Simulation summary

At the r²SCAN level, the 193Ir Mössbauer spectrum of SrIrSbO6 (space group No. 163) shows an isomer shift at Ir nuclei with respect to a metallic Ir absorber of -0.04 mm/s.
According to r²SCAN, the 193Ir Mössbauer spectrum of Mg3IrIn3 (space group No. 194) has an isomer shift at Ir nuclei with respect to a metallic Ir absorber of -0.03 mm/s.
At the r2SCAN+rVV10 level, the 193Ir Mössbauer spectrum of La3IrSb (space group No. 62) shows an isomer shift at Ir nuclei with respect to a metallic Ir absorber of 3.28 mm/s.
At the r²SCAN level, the 193Ir Mössbauer spectrum of Li3Cd2IrO6 (space group No. 12) shows an isomer shift at Ir nuclei with respect to a metallic Ir absorber of 0.02 mm/s.
At the r²SCAN level, the 193Ir Mössbauer spectrum of SrNbIr2Al (space group No. 119) shows an isomer shift at Ir nuclei with respect to a metallic Ir absorber of 2.19 mm/s.
According to r²SCAN, the 193Ir Mössbauer spectrum of Y4Ir2In5 (space group P2/m) has an isomer shift at Ir nuclei with respect to a metallic Ir absorber of 1.49 mm/s.
At the r²SCAN level, the 193Ir Mössbauer spectrum of SrPb2IrO6 (space group No. 14) shows an isomer shift at Ir nuclei with respect to a metallic Ir absorber of 0.58 mm/s.
At the r²SCAN level, the 193Ir Mössbauer spectrum of Mg5IrAu2 (space group No. 55) shows an isomer shift at Ir nuclei with respect to a metallic Ir absorber of 0.24 mm/s.